Computed values

tetragonal Ag₃Cu (#129); r2SCAN+SOC; near-Fermi-level density of states (DOS, window half-width ≈ 0.4 eV) 0.277 states/eV per atom
trigonal MoP (molybdenum phosphide) (#156); WC; near-Fermi-level density of states (DOS, window half-width ≈ 0.4 eV) 0.423 states/eV per atom